First-principles data

transition-state theory on rev-vdW-DF2//r2SCAN+rVV10 predicts that the etch step (*O)3SiCl + HCl(g) + H2O(g) → (*O)2SiCl2 + *OH + H2O(g) (HCl breaking the Si-O back bond, with H2O as the proton's relay) on a-SiO₂ with 4.1 surface OH sites per nm² (at the Si atom initially coordinated to three O at 1.60, 1.62 and 1.64 Å and one Cl at 2.04 Å, breaking the 1.64 Å bond, 1.45 nm² supercell) (remark: r2SCAN+rVV10 missed its lab check on barriers; one patch of a glass that a learned potential made; one site of one small amorphous model; the reference surface relaxed to a lower form; the surface is metastable, as it has a lower form) has a log10 of the rate constant in s⁻¹ for reaction from the adsorbed state at 25 °C of -6.1, a log10 of the rate constant in s⁻¹ for reaction from the adsorbed state at 250 °C of 1.4 and a log10 of the rate constant in s⁻¹ for reaction from the adsorbed state at 600 °C of 5.4.
transition-state theory on ωB97M-V//r2SCAN+rVV10 with a CCSD(T) cluster correction gives the reaction Si3H8(g) + H* → Si2H5* + SiH4(g) (exchange with a surface group; the molecule's Si atom gives one of its own H atoms to the leaving group, and takes the surface's) at a surface Si atom that is rebonded to a step on H-covered Si(001)-2×1 with rebonded SB steps (4.73 nm² cell) (remark: not checked against measurements) a log10 of the rate constant in s⁻¹ from the adsorbed state at 800 °C of 3.8 and a log10 of the rate constant in s⁻¹ from the adsorbed state at 1000 °C of 5.1.
transition-state theory on HSE06-D3(BJ)//r2SCAN+rVV10 with a ωB97M-V cluster correction predicts that the reaction SiH2Cl2(g) → SiH2Cl* + Cl* (dissociative adsorption) at the two atoms of one dimer (bare Ge and bare Ge) on strained Si₀.₅Ge₀.₅(001)-(2×1):H, lattice-matched in plane to Si (−2.0%), with the reaction site excluded from the H coverage (surface cell area 2.36 nm²) (remark: r2SCAN+rVV10 missed its lab check on barriers; one random arrangement of the alloy) has a log10 of the rate constant in s⁻¹ from the adsorbed state at 800 °C of 9.2 and a log10 of the rate constant in s⁻¹ from the adsorbed state at 1000 °C of 9.6.